Relaxed structures from a DFT study of these cases:
- tetrakis(dimethylamido)hafnium adsorbed on a full inhibitor layer of aniline (bound by aniline + OH* → C6H6N* + H2O; 4.6 per nm²) on hydroxylated monoclinic HfO2(-111), with 2.3 terminal OH and 2.3 bridging OH per nm²
- the reaction [C6H6N]* + Hf(NMe2)4 → NMe2* + [C6H6N]Hf(NMe2)3 (Hf(NMe2)4 = tetrakis(dimethylamido)hafnium) at a full inhibitor layer of aniline (bound by aniline + OH* → C6H6N* + H2O; 4.6 per nm²) on hydroxylated monoclinic HfO2(-111), with 2.3 terminal OH and 2.3 bridging OH per nm²
- the reaction Hf(NMe2)4 → Hf(NMe2)3* + NMe2* (Hf(NMe2)4 = tetrakis(dimethylamido)hafnium) at a full inhibitor layer of aniline (bound by aniline + OH* → C6H6N* + H2O; 4.6 per nm²) on hydroxylated monoclinic HfO2(-111), with 2.3 terminal OH and 2.3 bridging OH per nm²
- tetrakis(dimethylamido)hafnium adsorbed on a full inhibitor layer of aniline (bound by aniline + OH* → C6H6N* + H2O; 4.6 per nm²), less one molecule per cell, on hydroxylated monoclinic HfO2(-111), with 2.3 terminal OH and 2.3 bridging OH per nm²
- the reaction O-H* + Hf(NMe2)4 → O-Hf(NMe2)3* + HNMe2 (Hf(NMe2)4 = tetrakis(dimethylamido)hafnium) at a full inhibitor layer of aniline (bound by aniline + OH* → C6H6N* + H2O; 4.6 per nm²), less one molecule per cell, on hydroxylated monoclinic HfO2(-111), with 2.3 terminal OH and 2.3 bridging OH per nm²
- the reaction [C6H5N]H* + Hf(NMe2)4 → [C6H5N]Hf(NMe2)3* + HNMe2 (Hf(NMe2)4 = tetrakis(dimethylamido)hafnium) at a full inhibitor layer of aniline (bound by aniline + OH* → C6H6N* + H2O; 4.6 per nm²), less one molecule per cell, on hydroxylated monoclinic HfO2(-111), with 2.3 terminal OH and 2.3 bridging OH per nm²
- the reaction Hf(NMe2)4 → Hf(NMe2)3* + NMe2* (Hf(NMe2)4 = tetrakis(dimethylamido)hafnium) at a full inhibitor layer of aniline (bound by aniline + OH* → C6H6N* + H2O; 4.6 per nm²), less one molecule per cell, on hydroxylated monoclinic HfO2(-111), with 2.3 terminal OH and 2.3 bridging OH per nm²

They can include metastable forms and reference structures, such as a clean host or a free molecule. Learned potentials proposed many of the starting structures, and made any amorphous part.

A slab (C36H54Hf37N8O73), relaxed in r2SCAN+rVV10 with the first 45 atoms held:
208
Lattice="11.8704 0 0 -4.9449 11.0328 0 0 0 32.5" pbc="T T F"
H 5.751 0.775 6.004
H 0.148 4.439 6
H 6.411 8.122 6.001
O 6.536 0.742 6.556
O 0.933 4.409 6.553
O 7.196 8.091 6.554
H 7.313 2.317 6.789
H 1.708 5.995 6.787
H -3.897 9.674 6.787
O 7.827 3.063 7.194
O 2.221 6.74 7.193
O -3.384 10.418 7.194
O 10.59 0.437 7.717
O 4.985 4.115 7.717
O -0.62 7.793 7.717
O 4.18 0.523 7.891
O -1.425 4.201 7.891
O 4.84 7.878 7.891
O 1.743 1.992 8.309
Hf 9.5 2.307 8.263
O 8.008 5.67 8.308
Hf 3.895 5.984 8.263
O 2.403 9.348 8.307
Hf -1.71 9.662 8.263
Hf 6.26 0.164 8.485
O 8.253 0.694 8.528
Hf 3.756 2.563 8.468
Hf 0.655 3.841 8.484
O 2.648 4.372 8.528
Hf -1.849 6.241 8.467
Hf 6.92 7.519 8.484
O -2.957 8.05 8.527
Hf 4.416 9.918 8.467
Hf 0.508 0.409 8.787
Hf 6.774 4.087 8.787
Hf 1.168 7.764 8.787
O 5.817 2.115 9.188
O 0.213 5.793 9.187
O 6.478 9.47 9.187
O -0.555 2.245 9.378
O 5.71 5.923 9.378
O 0.105 9.6 9.378
O 8.502 3.201 9.729
O 2.897 6.879 9.728
O -2.708 10.556 9.728
O 3.706 2.791 10.431
O -1.908 6.438 10.433
O 4.366 10.147 10.432
O 6.621 0.157 10.782
O 1.004 3.821 10.81
O 7.281 7.503 10.779
O 6.468 3.981 10.942
O 0.861 7.654 10.94
O 0.203 0.313 10.954
Hf 5.495 1.98 11.288
Hf -0.113 5.654 11.298
Hf 6.151 9.34 11.291
Hf 6.008 5.966 11.544
Hf 0.401 9.64 11.537
O 4.221 0.41 11.566
Hf -0.28 2.301 11.642
O -1.376 4.08 11.628
O 4.882 7.772 11.581
O 9.642 1.687 11.745
O 4.034 5.365 11.701
Hf 2.908 7.181 11.741
O -1.569 9.018 11.691
Hf -2.692 10.82 11.714
Hf 8.517 3.503 11.766
Hf 8.361 0.118 11.997
Hf 2.767 3.818 11.981
Hf -2.85 7.457 11.996
O 1.792 1.787 12.31
O 8.034 5.475 12.344
O 2.438 9.159 12.32
O 7.241 1.962 12.494
O 1.633 5.634 12.498
O -3.97 9.297 12.485
O 4.526 2.96 12.847
O -1.085 6.611 12.855
O 5.195 10.316 12.855
O 6.034 6.315 13.57
O 0.445 10.004 13.556
O -0.183 2.608 13.751
O -2.372 10.873 13.846
O 3.207 7.222 13.887
O 8.815 3.57 13.96
O 2.407 3.663 14.096
O -3.191 7.35 14.103
O 3.068 11.017 14.091
Hf 1.554 1.642 14.342
Hf 7.733 5.361 14.504
Hf 2.152 9.042 14.467
O 5.663 1.409 14.845
Hf 7.643 1.979 14.78
Hf 4.505 3.223 14.808
Hf 1.998 5.645 14.78
Hf -1.125 6.878 14.825
O 0.887 7.489 14.797
O 6.32 8.767 14.836
Hf -3.577 9.33 14.773
Hf 5.161 10.583 14.821
O 0.276 0.151 14.891
O 6.483 3.817 14.888
O 0.034 5.063 14.922
Hf 5.002 7.205 15.008
Hf -0.574 10.863 15.011
O 9.681 1.514 15.307
Hf -1.322 3.552 15.338
O 4.06 5.232 15.319
O -1.504 8.918 15.318
O 3.279 1.645 15.463
O 3.921 9.016 15.535
O -2.397 5.387 15.591
N 6.632 6.431 16.285
N 1.088 10.104 16.256
H 7.296 7.202 16.422
H 1.713 10.912 16.37
H -0.099 7.39 16.711
N 7.582 1.875 16.892
N 1.931 5.697 16.925
N -3.632 9.204 16.885
H 6.202 10.937 16.946
H 1.436 2.405 17.038
H 5.459 3.529 17.024
H 1.497 0.617 17.177
O -0.851 3.306 17.215
H 8.468 1.565 17.28
H 4.22 6.988 17.345
H -2.751 8.9 17.28
H 2.745 5.287 17.371
C -0.224 6.642 17.487
C 6.191 6.098 17.603
C 0.864 9.64 17.591
C 1.719 1.566 17.686
C 6.163 10.167 17.715
H -1.142 10.441 17.699
H 2.803 1.619 17.814
C 5.505 2.786 17.818
C 0.918 5.876 17.811
H 2.835 8.843 17.845
C 6.629 1.947 17.894
C 7.269 9.316 17.866
C 4.907 6.464 18.011
H -2.186 7.267 18.008
H 8.04 5.257 18.237
C -0.354 9.902 18.223
C -1.31 6.719 18.33
C 1.877 9.022 18.321
H 4.348 10.914 18.541
C 7.038 5.531 18.551
C 5.17 10.226 18.682
H 3.78 3.571 18.806
C 4.614 2.883 18.879
N 1.039 1.68 18.95
H 7.634 0.534 19.147
C 6.781 1.192 19.067
C 0.969 5.383 19.134
C 7.379 8.621 19.083
Hf -0.412 3.022 19.255
C 4.463 6.249 19.306
H 8.256 8.01 19.26
H 9.072 4.073 19.436
H 1.897 4.947 19.486
C -0.566 9.542 19.544
C -1.271 6.182 19.611
H 3.46 6.549 19.579
H -3.544 10.731 19.553
C 1.673 8.691 19.656
C 5.262 9.474 19.842
C 1.558 0.72 19.904
C 6.614 5.37 19.864
H 2.637 0.861 20.045
C 4.818 2.165 20.049
H 7.824 2.995 20.012
C -0.071 5.623 20.041
H -1.518 9.755 20.013
C 5.912 1.314 20.132
N 9.809 2.247 20.142
C 6.403 8.708 20.055
C 8.848 3.318 20.2
C 5.324 5.704 20.245
H 2.479 8.244 20.225
H -2.098 6.319 20.297
C 0.454 8.94 20.27
H 2.379 3.158 20.614
H 7.292 4.983 20.609
H 4.486 9.521 20.592
H 1.059 0.836 20.865
H 4.153 2.277 20.893
H 8.746 0.618 20.978
H 6.092 0.742 21.035
H 6.523 8.16 20.981
H 0.08 5.428 21.09
C 9.605 1.272 21.182
H 8.858 3.827 21.182
H 10.488 0.644 21.296
N 0.39 3.18 21.251
H 4.998 5.553 21.268
H 0.298 8.669 21.307
C 1.79 3.408 21.495
H 2.008 4.464 21.766
H 9.402 1.755 22.149
H 2.166 2.803 22.337
H -1.398 3.461 22.328
C -0.321 3.486 22.466
H -0.067 4.493 22.857
H -0.068 2.786 23.279
